Simulation summary

r²SCAN gives an O atom (bonded to 2 In and 2 Zn; 2.10 Å from the defect) at interstitial H (charge -1; as a hydroxyl; nearest metals Zn at 2.3 Å, In at 2.4 Å, Zn at 2.4 Å, Zn at 2.5 Å and Zn at 2.8 Å) in amorphous InGaZnO₄ (remark: not checked against measurements; a learned potential made the glass; it may ionize in a larger cell; metals trap two of the electrons, and in HSE06 such forms are almost never as stable as charge +1; includes a lasting rearrangement of the glass; without the cell's charged background, about 0.2 eV higher per unit of positive charge; with the core hole its sign may differ) an O 1s binding energy shift in the initial-state approximation, relative to the O mean in the pristine film of 0.10 eV and an initial-state O 1s core-level binding energy shift relative to the same atom in the defect-free structure of 0.20 eV.